orthorhombic Sr2LaTa3O11 in No. 71; HSE; calculated minimum vertical gap between the valence and conduction bands: 4.65 eV; calculated band gap in the presence of spin-orbit coupling: 4.49 eV
orthorhombic Ga2Al4O8(O2) in No. 58; r2SCAN+rVV10; elongation of the Wulff polyhedron: 1.09; flatness of the crystal's equilibrium form: 1.129; largest {hkl} Wulff area fraction: 24 %; mean surface energy of the equilibrium morphology: 1.35 J/m²; formation energy of a 5-nanometer particle: -2.517 eV atom⁻¹; sphericity of the equilibrium crystal shape: 0.94
TaFe7Co24 in Pm-3m; r²SCAN; bulk modulus: 203 GPa
orthorhombic BaAl4S7 in No. 31; r²SCAN; calculated bandgap energy: 3.6 eV
rhombohedral Cs2GeTe3O12 in No. 166; r²SCAN; net magnetization: 0.0 μB/atom
cubic PtGaSn in No. 216; r²SCAN; mass density: 10.62 g/cc; energy above the lowest-energy combination of other phases: -6 meV/atom; cohesion energy: 4.47 eV atom⁻¹; electronic DOS g(EF): 0.30 per eV per atom
triclinic Ir7MoN16 in No. 1; r²SCAN (remark: the magnetic order is undecided); maximum local magnetic moment: 0.64 Bohr magnetons; net magnetization: 0.05 T; energy of the lowest non-ferromagnetic order relative to the ferromagnetic state: 1 meV per magnetic atom
tetragonal Mo2CuAl5 in No. 123; r²SCAN; net magnetization: 0.0 μB/atom